formula & symmetry & system & functional & result \\
\hline
BaO$_6$SnTi$_2$ & P4/mmm, no. 123 & - & SCAN & formation energy per atom -2.95 eV atom⁻¹ \\
AuNiSn$_8$ & C222, no. 21 & +3% [001] uniaxial strain & PET-OMAD-S (machine-learned potential) & atomic volume 23.8 Å^3/atom \\